Simulation summary

Compound, Symmetry, System, Functional, Remark, net spin moment [μ_B/atom], experimental value
intermetallic MnAu2, I4/mmm, -, hybrid DFT (HSE06), -, 1.44, "saturation moment per atom 1.16 μB (tetragonal, in a saturating field, field-induced ferromagnetic state, extrapolated to infinite field and 0 K, magnetization)"
intermetallic Co2NiAl, P4/mmm, -, DFT (PBEsol), -, 0.69, -
Mn2La2O3Se2, I4/mmm, -, TASK, -, 0.00, -
ordered MoIn0.5Ga0.5O3, Pm, -, SCAN, -, 0.26, -
intermetallic CoPdNi2, R3m, +1.2% biaxial strain parallel to (0001), rMS-RPBEl, -, 0.91, -
ZrCrAu8, P4/m, -, DFT (PBEsol), -, 0.34, -
antiperovskite InCo3N, -, -, LDA (VWN), -, 0.48, -
Pt7Ni2, P-31m, -, HSE12s, -, 0.61, -
scandium iron telluride Sc5FeTe6, P-31m, -, PBEsol+SOC, -, 0.22, -
intermetallic TiIrCoAl, F-43m, under an applied pressure of 8 GPa, WC, -, 0.25, -
sodium ruthenium fluoride NaRuF6, R-3, "ε_biax = +1% in the (0001) plane, all other strains zero", DFT (PBEsol), doubtful: it relaxed to a cell whose proportions differ from the given one's by over 8%, 0.38, -
CuAcTeO6, P312, "+3.6% shear, axes [11-20] and [0001]", DFT (r2SCAN), -, 0.22, -